| crystal | symmetry | case | functional | remark | result | measured |
|---|---|---|---|---|---|---|
| zinc-blende GaAs | F-43m | B on Ga's site next to Ga on As's site, charge -1, spin 1/2, about Cs symmetry, nucleus: Ga with 4 As at 2.46 to 2.47 Å, 6.21 Å from the atom with the most spin, mean of 2 alike | r2SCAN on HSE06 geometries | - | net unpaired spin inside the atomic Voronoi polyhedron 0.024 electrons | - |
| Ga substituting for As near the interface of Al2O3 with the cation-terminated In0.5Ga0.5As(001) surface | - | distance into In0.5Ga0.5As from interface 1 of 8.0 Å, interface 1 being the upper (001) face of In0.5Ga0.5As with cation termination, against Al2O3, neighbours 2 Ga + 2 In | HSE06 | one site in one model; one charge is only metastable; this method missed its lab check | vertical transition level relative to the valence band maximum of In0.5Ga0.5As, q = +2 → +1 -0.10 eV; Franck-Condon shift in the final state of the +2 → +1 charge transition 0.24 eV; offset ΔQ of the potential energy minima in the configuration coordinate diagram, +2/+1 3.8 amu^½ Å | - |
| ordered Mg0.5Zn0.5Se | P-4m2, tetragonal | P_Mg, ordered alloy | HSE06 | the host's gap may be too narrow | (1+/0) donor level above the valence band 1.80 eV; (1+/0) donor level below the conduction band 1.14 eV; (0/1-) acceptor level above the valence band 2.36 eV; (0/1-) acceptor level below the conduction band 0.58 eV | - |
| added Zn atom in a-MgSiO3 | - | Fermi level at the middle of the band gap | HSE06 on r2SCAN geometries | not checked against measurements; a learned potential made the glass | most stable charge state 2 e | - |
| breakdown of Hf(NH)Cl2 already adsorbed on Hf/N-terminated HfN(100) into HfCl2* and NH* | - | - | rev-vdW-DF2 | this method puts whole depositions too far uphill | reaction energy with each species adsorbed separately 1.42 eV | - |
| bare Al(111) | - | surface Al atom (bonded to 4 Al, and to Cl and W of the adsorbate; 1.2 Å above the adsorbate-free surface's top heavy atom) beside the adsorbed product of the step WCl4* → WCl3* + Cl* (earlier: WCl5 dissociates at its bond to Cl), coverage 0.91 per nm² | PBEsol ΔSCF on r2SCAN+rVV10 geometries | its lab check passed, but had no case like this; the product may have lower forms | EB(Al 2p3/2) (EF = 0, calibrated to one experimental line) 72.76 eV; XPS chemical shift of Al 2p3/2 from the substrate component 0.12 eV | - |
| zinc-blende GaP | F-43m | Mg on Ga's site next to Si on Ga's site, in its lowest form at each charge | r2SCAN | not checked against measurements | relaxation volume ΔV_rel of the 0 charge state 3.5 Å^3; lower bound over defect orientations of the formation energy change per unit tensile biaxial strain in the (001) plane, defect charge 0 -30 meV/%; upper bound over defect orientations of the formation energy change per unit tensile biaxial strain in the (001) plane, defect charge 0 -17 meV/%; minimum ∂E_form/∂ε over orientations, uniaxial tension along [110] with lateral relaxation, charge state 0 -18 meV/%; dE_f/dε for uniaxial stress ∥ [110] (ε > 0 in tension, q = 0, max. over orientations) -7 meV/% | - |
| diamond (C) | - | B_C–H_i pair, μ_tot(q = -1) = 1 μB, μ_tot(q = -2) = 0 μB | HSE06 | the pair isn't bound at some charges | generalized coordinate change ΔQ, charge states -1/-2 0.32 amu^½ Å; maximum displacement of any atom between the q = -1 and q = -2 geometries 0.07 Å | - |
| a-In–Ga–Zn–O with cation ratio In:Ga:Zn = 3:1:1 | - | Zn atom (bonded to 4 O; 3.42 Å from the defect) at interstitial H (charge -1; as H on metal; nearest metals In at 1.9 Å, In at 2.2 Å, Ga at 2.8 Å, Zn at 2.9 Å and In at 2.9 Å) | r2SCAN | not checked against measurements; a learned potential made the glass; usually not the lowest form at this charge; without the cell's charged background, about 0.2 eV higher per unit of positive charge; with the core hole its sign may differ | initial-state Zn 1s core-level binding energy shift relative to the Zn average in the defect-free film 0.00 eV; Zn 1s binding energy shift in the initial-state approximation, relative to the same atom without the defect -0.10 eV | - |
| α-Al2O3 | - | Hf_Al–O_i pair, charge +2, spin 1/2, about C1 symmetry, nucleus: O with 1 O at 1.35 Å, 1 Al at 1.78 Å and 1 Hf at 2.45 Å, part of the defect and with the most spin | r2SCAN on HSE06 geometries | in a test radical the isotropic part was over 25% off the all-electron value | ¹⁷O A_iso -63.6 MHz; anisotropic part b of the ¹⁷O hyperfine interaction (A∥ = a_iso + 2b) -84.9 MHz | - |
| low-density a-InGaZnO4 (ρ = 5.24 g/cm³) | - | O atom (neighbours Ga at 1.84 Å (which has 4 O), Ga at 1.97 Å (5 O), Zn at 2.03 Å (5 O), In at 2.64 Å (5 O); 2.25 Å from the defect) at an O vacancy (charge +2; the missing O was bonded to 1 In and 2 Ga; nearest metals Ga at 2.0 Å, In at 2.6 Å, Zn at 2.8 Å, Ga at 2.8 Å and Ga at 3.2 Å) | r2SCAN | such values missed their lab check; a learned potential made the glass; includes a lasting rearrangement of the glass | ¹⁷O quadrupole coupling constant (C_Q) -3.35 MHz; electric-field-gradient (EFG) asymmetry η 0.68 | - |
| α-quartz SiO2 | - | C_O–Li_i pair, lowest-energy configuration for each charge state | DD-r2SCAN | not checked against measurements | relaxation volume (charge state -1, electron reservoir at the VBM) 13.9 Å^3; V_rel (q = -1, EF = CBM) -6.8 Å^3; strain derivative of the defect formation energy, dE_f/dε, for biaxial tension in the (001) plane, q = -1, EF at the VBM -56 meV/%; minimum ∂E_form/∂ε over orientations, uniaxial tension along [100] with lateral relaxation, charge state -1, Fermi level at Ev -53 meV/%; strain coefficient of the formation energy (tension positive) for uniaxial loading along [100] with free lateral relaxation, most positive over orientations, charge -1, Fermi level at EV -5 meV/% | - |
| S-substituted monoclinic HfO2(-111) (6.9 S/nm² on O sites, starting from the bare surface) | - | recoil ejection of Hf from the surface, kick along the outward normal to the Hf atom, which has 5 Hf-S bonds to the surface and lies 1.21 Å below the highest atom, 1.31 nm² cell at 0 K, one trajectory after a recoil of 16.09 eV, the departing fragment being the kicked atoms with any ligands that hung on them, less any that have broken away | r2SCAN molecular dynamics | - | M_frag (atomic spheres) at 109.37 fs 0.00 μ_B; M_frag (atomic spheres) at 133.37 fs 0.00 μ_B; M_frag (atomic spheres) at 232.68 fs 0.08 μ_B | - |
| TiN | Fm-3m | (243) surface, unreconstructed, vicinal to N-ended (111), second lowest-energy edge termination in PBEsol at midway chemical potentials, whose least coordinated atom is N with 2 neighbours, stoichiometric | r2SCAN+rVV10 on rescaled PBEsol geometries | not checked against measurements | workfunction 6.58 eV | TiN (Fm-3m): work function 3.74 eV |
| oxygen-vacancy–fluorine complex near the interface of an amorphous La2O3 film on amorphous HfO2 | - | a-HfO2 side of interface 1, d = 0.5 Å | r2SCAN | one site in one model; shallow levels aren't counted | stable defect charge from VBM to CBM of amorphous La2O3 1 e | - |
| pristine Ru(0001) slab | - | band of the symmetric Ru-Ti stretch of Ti bonded to two Cl and four Ru (mixed with the symmetric Ti-Cl stretch of Cl bonded to Ru and Ti; one mode per cell) at the reacting site after the step TiCl3* → TiCl2* + Cl* (earlier: TiCl4 dissociates at its bond to Cl), simulation cell of 1.0 nm² | rev-vdW-DF2 | not checked against measurements; the product may have lower forms | IR intensity per cell from the dynamic dipole normal to the surface 9.5 km/mol | - |
| Zn2SnO4 (P4122) with 12.5% of the Zn sites occupied by In (3.1×10²¹ cm⁻³) | - | periodic supercell, dopant charge state q = 0, site next to 4 O, undoped r2SCAN cell parameters, site point group 2, SOC not included | TASK on r2SCAN geometries | not checked against measurements; another form is close in energy, and other methods may prefer it | change in energy with doping of the lowest level arising from valence band edge splitting -0.239 eV; spectral weight w of the lowest-lying state split from the VB edge 35 %; dopant-induced energy shift of the second-lowest-lying state split from the valence-band edge -0.011 eV; spectral weight of the second-lowest sublevel of the split valence band edge 57 % | - |
| Si-C bond breaking by aqueous F⁻ etchant on SiC or SiCO (both represented by the Si(OH)3-CH2Si(OH)3 cluster) | - | extra explicit waters: 3, etchant: 1 M, mechanism: associative | ωB97M-V/SMD//B3LYP-D4 | this method missed its lab check | Gibbs free energy of activation ΔG‡ at 25 °C for the greatest climb from the reactants or any previously reached minimum 125.1 kJ/mol; log10 k (Eyring, per bond, k in s⁻¹, 25 °C, 1 M etchant) -9.1; log10 k_Eyring (second order, per bond, k in L mol⁻¹ s⁻¹, dilute limit, 25 °C) -9.1 | - |
| gaseous NbCl5(thf) | - | name: pentachloro(tetrahydrofuran)niobium | G0W0@ωB97X-D3(BJ)//ωB97X-D3(BJ) | not checked against measurements | BE of occupied level 25 (levels counted from the highest, degeneracies grouped) 24.4 eV; BE of occupied level 26 (levels counted from the highest, degeneracies grouped) 24.6 eV; BE of occupied level 27 (levels counted from the highest, degeneracies grouped) 24.7 eV; BE of occupied level 28 (levels counted from the highest, degeneracies grouped) 25.3 eV; BE of occupied level 29 (levels counted from the highest, degeneracies grouped) 25.7 eV; BE of occupied level 30 (levels counted from the highest, degeneracies grouped) 33.1 eV | - |
| stibnite Sb2S3 | - | vanadium incorporated on the Sb sublattice, substitutional on Wyckoff letter c (multiplicity 4), sulfur coordination number 5, mean neighbour distance 2.70 Å | DD-RSH-CAM | - | r_min(V–S), charge state q = 0 2.34 Å; displacement of V from the lattice site in charge state 0 0.38 Å; r_min(V–S), charge state q = -1 2.46 Å; displacement of V from the lattice site in charge state -1 0.25 Å; r_min(V–S), charge state q = -3 2.50 Å; displacement of V from the lattice site in charge state -3 0.25 Å | - |
| Ge(111), with one H on each top Ge atom | - | etch step (*Ge)GeI3 + I(g) → *Ge• + GeI4(g) (I• breaking the last Ge-Ge back bond), 1.25 nm² cell | RPBE//r2SCAN+rVV10 | not checked against measurements; its electronic state is in doubt; other bonds change too; without the halogen atom's spin-orbit coupling | reaction energy from the separated reactants to the separated products -1.14 eV; energy of the adsorbed products relative to the separated reactants, before desorption -0.87 eV | - |
| Al(C2H5)3 adsorbed on Al-terminated γ-TiAl(110) precovered with 2.9 CH3CH(CH3)O per nm² | - | A = 1.37 nm² | rev-vdW-DF2 | this method missed its lab check on clean surfaces; it may split as it lands; an adsorbed state may be short-lived; it binds differently on the clean surface | weakening of adsorption relative to the clean surface (positive if weaker) 0.13 eV | - |
| a-In–Ga–Zn–O with cation ratio In:Ga:Zn = 2:1:1 | - | O atom (bonded to 3 In and 1 Ga; 3.31 Å from the defect) at an O vacancy with one H 2.1 Å away (charge -1; as H on metal; the missing O was bonded to 2 Ga and 1 Zn; the metals nearest to the vacant site are Ga at 1.6 Å, Zn at 1.9 Å, Ga at 1.9 Å, Ga at 2.7 Å and Zn at 3.4 Å) | LAK on r2SCAN geometries | such values missed their lab check; a learned potential made the glass; it may ionize in a larger cell; metals trap two of the electrons, and in HSE06 such forms are almost never as stable as charge +1 | ¹⁷O quadrupole coupling constant (C_Q) -1.17 MHz | - |
| TiSi2 | Fddd, orthorhombic | randomly distributed substitutional Hf on Ti sites, defect-to-lattice-site ratio 6.2:100, corresponding to 19% of the titanium positions | PBEsol | - | calculated density 5.00 g/cc; relative volume difference from the pristine crystal with the same number of sites (uncertain by 0.5 percentage points or more) 3.0 % | - |